According to HSE06, Rb2Ca2SbBi (space group P4mm, tetragonal) (+3% uniaxial strain along [100]) has a calculated electronic band gap of 1.7 eV.
According to vdW-DF3-opt2, Hf2WIn (space group P4/mmm, tetragonal) has a calculated electronic band gap of 0.0 eV.
At the PET-MAD-S 1.6+D3(BJ) (machine-learned potential) level, W3MoS3Se5 (space group P3m1, trigonal) (at 4.5 GPa) shows a lowest Γ-point phonon frequency excluding acoustic modes (imaginary reported as negative) of 14.09 1/cm.
According to PET-OMAD-S (machine-learned potential), Ta2NbWRu2 (space group Cmmm, orthorhombic) has an enthalpy of formation of -0.3 eV atom⁻¹.
At the PET-OMat-S (machine-learned potential) level, Ni2CuAuSn8 (space group I4/mmm) shows an enthalpy of formation of -0.1 eV atom⁻¹.
According to PBEsol, PtAs (space group P-3m1, trigonal) has an electronic DOS in a window of about ±0.2 eV centered on the Fermi energy of 0.361 states/eV per atom, a ⟨v_F⟩ of 9.041 10⁵ m/s, a direction-averaged ω_p of 6.741 eV, an intraband plasma energy for polarisation parallel to the basal plane of 7.231 eV, a Drude plasma energy ħω_p along the c axis of 5.636 eV and a direction-averaged ρλ of 10.78 10⁻¹⁶ Ω m².
According to HSE06, Lu7InO12 (space group Pm, monoclinic) (on the lattice of Sc7InO12) has a calculated electronic band gap of 4.5 eV.
According to PET-OMat-S (machine-learned potential), Zr4InSnN2 (space group P-6m2) (remark: without LO-TO splitting) has a highest-frequency Γ mode without LO–TO splitting of 484 1/cm.
According to PBEsol, HfZrTa2Ge2 (space group I4mm, tetragonal) has an atomic volume of 18 Å³ per atom.
According to SevenNet-l3i5 (machine-learned potential), ScAgCd2 (space group Fm-3m, cubic) (-0.8% biaxial strain in the (111) plane) (remark: without LO-TO splitting) has a highest-frequency Γ mode without LO–TO splitting of 163 1/cm.
According to r2SCAN, Ga4BSb5 (space group R3m, rhombohedral) (on the lattice of Al4BSb5) has a nearest-neighbor distance averaged over all atoms of 2.555 Å and an average of the 4 shortest interatomic distances from the Ga site of 2.640 Å.
At the DD-r2SCANH level, Ag2ZnSiS4 (space group I-4, tetragonal) shows a calculated minimum vertical band gap of 3.422 eV. Experimentally, Ag2ZnSiS4 (Pc) has an optical gap of 3.28 eV.